Computed values

dissociation of adsorbed MoF into adsorbed Mo and F on Mo(111) / rev-vdW-DF2 / molybdenum-fluorine distance in the activated complex (bond being broken): 3.62 Å / imaginary frequency of the transition state (magnitude, rigid slab): 23 cm-1 / Bader charge on the adsorbate in the transition state (net): -0.79 e / zero-point energy contribution to the forward activation barrier: -0.01 eV